We ran r²SCAN on Cu impurity in IrO2 in P4_2/mnm, no. 136 (Δμi ≤ 0 and vacancy E_f ≥ 0 as the only bounds on the rich limits, no limits from other compounds) (remark: this method missed its lab check; a structure wasn't relaxed in its final electronic state; this route is in doubt) and found that its Q (V_Ir mechanism, equilibrium, Ir-rich, from the most stable site) is 8.52 eV and its equilibrium activation energy for diffusion by the Ir vacancy mechanism, relative to its most stable site (O-rich limit) is 5.66 eV.